Simulation summary

## Bi5As11O23 (P1)
G0W0 with spin-orbit coupling results
theoretical E_gap: 3.62 eV